When a shorted PbTiO₃-based FeCAP (P4mm phase, (001) orientation) with Ir(001) electrodes (16 cation planes thick, ending in TiO2 below and PbO above, fcc Ir strained to fit the film, abrupt single-domain model, at the top electrode) is calculated with PBEsol with a finer k-mesh on r²SCAN+rVV10 geometries (remark: the same calculation in r2SCAN+rVV10 missed its lab check; carriers spilled into the film in r2SCAN+rVV10, so barriers and fields reflect a pinned band edge, not the interface; includes any change in the interface's bonding), the electron barrier change ΔΦ_n upon polarization switching (away from the electrode minus toward it) is -0.22 eV.

When 2H-phase MoTe₂ (P63/mmc) with 1.56% As-for-Te substitution (dopant concentration 4.1×10²⁰ cm⁻³) (periodically doped bulk layered solid, neutral dopants, cell held at the pristine r2SCAN+rVV10 size and shape, no spin-orbit interaction) is calculated with LAK on r²SCAN+rVV10 geometries (remark: the same calculation in HSE06 missed its lab check; the sampled k-points may miss some valleys), the conductivity effective mass of the undoped host with an equal hole concentration in jellium is 1.15 m_0 and the ħω_p (unscreened, undoped host with jellium background, equal hole density) is 0.698 eV.

When Li on Al's site in Ga3AlP4 in P-43m (an ordered alloy) is calculated with HSE06 (remark: a charge may not be stable), the highest thermodynamically stable charge state is 4 e.

We ran r²SCAN+rVV10 on a surface Co atom (bonded to 9 Co, and to F of the adsorbate; level with the adsorbate-free surface's top heavy atom; one of 6 alike) beside the adsorbed product of the step WF5* → WF4* + F* (earlier: WF6 dissociates at its bond to F) on bare Co(0001) (coverage 1.19 per nm²) (remark: the product may have lower forms) and found that its min. Co-Co bond distance is 2.39 Å, its largest bonded Co–Co distance is 2.59 Å and its length of the Co-F bond to the adsorbed species is 2.01 Å.